Simulation summary

Sc5UC5 (C2/m)
functional: DFT (r2SCAN)
remark: the magnetic order is undecided
maximum local magnetic moment: 0.11 μB
magnetic polarization J: 0.07 T
unsigned degree of spin polarisation at EF: 13 %

a-Al0.9Sc0.1O1.5–4H-SiC interface
functional: dielectric-dependent PBE0
remark: a learned potential made the glass
calculated insulator bandgap Eg: 7.00 eV

ZnTe(001) with a C49-TiSi2 overlayer
functional: DFT (r2SCAN)
interface energy: 0.884 J/m2

phosphorene/Bi2Te2S heterobilayer
functional: HSE06 with r²SCAN's spin-orbit shift
calculated band gap of phosphorene: 1.55 eV

In(101)/corundum-structured Al2O3(01−12)
functional: r²SCAN+rVV10 with HSE06 band edges
ΦBn: 3.60 eV

Fm-3m HfN(100) on Fd-3m NdMg2(100)
functional: r²SCAN+rVV10
work per unit area to separate the interface into two free surfaces: 1.96 J/m2
d_min (film–substrate): 2.32 angstrom
CPD: -1.09 eV

Fm-3m ThN(100) on Pnma LaBO3(101)
functional: r²SCAN+rVV10
remark: this method failed a lab check: work of separation
work per unit area to separate the interface into two free surfaces: 1.21 J/m2

Pa-3 MgSe2(110)/P4_2/nmc HfO2(100) heterojunction
functional: r²SCAN+rVV10 with HSE06 band edges
valence band lineup (MgSe2 measured from HfO2): 2.75 eV
conduction band lineup (MgSe2 measured from HfO2): -0.890 eV

Fm-3m CaF2(111) deposited on Pbcn AlTaO4(010)
functional: r²SCAN+rVV10
work per unit area to separate the interface into two free surfaces: 0.998 J/m2
d_min (film–substrate): 1.82 angstrom
dipole potential step across the interface: -1.14 eV

Fm-3m CaF2(111) deposited on R-3m KLuS2(0001)
functional: r²SCAN+rVV10
work per unit area to separate the interface into two free surfaces: 0.265 J/m2
d_min (film–substrate): 2.84 angstrom
dipole potential step across the interface: 0.627 eV

Pm-3m ErMg(110) deposited on Cc Cu2GeS3(010)
functional: r²SCAN+rVV10
d_min (film–substrate): 2.61 angstrom
dipole potential step across the interface: -0.946 eV

Ca2SF2 (P-3m1)
functional: hybrid DFT (HSE06)
calculated energy band gap: 4.78 eV

C2/m Ni3Sn4(20-1) deposited on Cmce Ga(111)
functional: r²SCAN+rVV10
work per unit area to separate the interface into two free surfaces: 2.16 J/m2
d_min (film–substrate): 2.34 angstrom
CPD: 0.0482 eV

C2/m TiO(001) deposited on Cmcm ZrSi2(010), fit 2
functional: r²SCAN+rVV10
work per unit area to separate the interface into two free surfaces: 3.19 J/m2
d_min (film–substrate): 2.50 angstrom
CPD: -2.51 eV

I41/a HfGeO4(001) on Fm-3m Xe(100)
functional: r²SCAN+rVV10
work per unit area to separate the interface into two free surfaces: 0.149 J/m2
d_min (film–substrate): 3.48 angstrom
dipole potential step across the interface: 0.114 eV

R-3c TeO3(11-20) deposited on R-3 MgPdF6(11-20), fit 4
functional: r²SCAN+rVV10
work per unit area to separate the interface into two free surfaces: 1.35 J/m2
d_min (film–substrate): 1.96 angstrom
dipole potential step across the interface: -0.611 eV

LaOBr/SnS heterobilayer
functional: HSE06 with r²SCAN's spin-orbit shift
calculated band gap of SnS: 2.13 eV
calculated band gap of LaOBr: 5.54 eV

P-3m1 Ag2F(10-10) deposited on F-43m ZnSe(100), fit 2
functional: r²SCAN+rVV10
remark: this method failed a lab check: work of separation
work per unit area to separate the interface into two free surfaces: 1.26 J/m2

I4/mmm Pt2Si(112) deposited on Fm-3m K2O(110), fit 3
functional: r²SCAN+rVV10
d_min (film–substrate): 1.66 angstrom
dipole potential step across the interface: 4.43 eV

InP/AlAsSb (Sb fraction 0.5) on a (001) InP substrate
functional: HSE06+SOC
conduction band lineup (AlAs0.5Sb0.5 measured from InP): 0.622 eV
valence band lineup (InP measured from AlAs0.5Sb0.5): -0.440 eV
calculated band gap of InP: 1.38 eV
calculated band gap of AlAs0.5Sb0.5: 1.57 eV

Pnma GeSe(100) with a Pnnm PtGe2(010) overlayer
functional: r²SCAN+rVV10 with HSE06 band edges
remark: this method failed a lab check: a barrier's change between two metals on one substrate
ΦBn: 0.653 eV
ΦBp: 0.679 eV

Pnma SrCaGe(001) with a Pm-3m SmRh(111) overlayer
functional: r²SCAN+rVV10 with HSE06 band edges
remark: this method failed a lab check: a barrier's change between two metals on one substrate; 4f levels left out
ΦBn: 0.475 eV
ΦBp: 0.382 eV

R-3m Bi2Te2S(0001) deposited on Cmcm NaAlF4(010)
functional: r²SCAN+rVV10
work per unit area to separate the interface into two free surfaces: 0.214 J/m2
d_min (film–substrate): 3.28 angstrom
dipole potential step across the interface: 0.153 eV

C2/m ZnV2O6(201) deposited on Fm-3m HfO2(111)
functional: r²SCAN+rVV10
work per unit area to separate the interface into two free surfaces: 1.02 J/m2
d_min (film–substrate): 1.92 angstrom
dipole potential step across the interface: 0.874 eV

InAsP (P fraction 0.5625)/InGaAs (In fraction 0.75) on a (001) InAs0.4375P0.5625 substrate
functional: HSE06+SOC
conduction band lineup (In0.75Ga0.25As measured from InAs0.4375P0.5625): -0.239 eV
valence band lineup (InAs0.4375P0.5625 measured from In0.75Ga0.25As): -0.215 eV
calculated band gap of InAs0.4375P0.5625: 0.876 eV
calculated band gap of In0.75Ga0.25As: 0.422 eV

TiN(001) on Al2O3(0001) (corundum structure)
functional: r²SCAN+rVV10
equilibrium interface separation deq: 2.18 angstrom

Pmmn Cu3Al(100) deposited on P2_1/c LaVO4(011)
functional: r²SCAN+rVV10
d_min (film–substrate): 1.79 angstrom
dipole potential step across the interface: 0.476 eV

Im-3m Nb(111) on Cmce KO(111)
functional: r²SCAN+rVV10
d_min (film–substrate): 1.82 angstrom
dipole potential step across the interface: 2.49 eV

C2/m Nb2Se(001) deposited on Pbcn V2C(110)
functional: r²SCAN+rVV10
work per unit area to separate the interface into two free surfaces: 2.81 J/m2
d_min (film–substrate): 2.21 angstrom
CPD: 0.486 eV

zircon-type ZrSiO4
functional: DFT (r2SCAN)
G: 106 GPa
Young modulus: 276 GPa
experiment: shear modulus = 109 GPa (zircon, single crystal, 298 K, isotropic average, nonmetamict), Young's modulus = 207 GPa (zircon, ceramic, 5-15% porosity)

P-62m Pt2Ge(10-10) deposited on Fm-3m Cu(111), fit 3
functional: r²SCAN+rVV10
work per unit area to separate the interface into two free surfaces: 3.16 J/m2
d_min (film–substrate): 2.42 angstrom
CPD: 0.224 eV

P6/mmm ZrB2(11-20) on R-3 CaPdF6(01-12)
functional: r²SCAN+rVV10
d_min (film–substrate): 1.46 angstrom
dipole potential step across the interface: -2.50 eV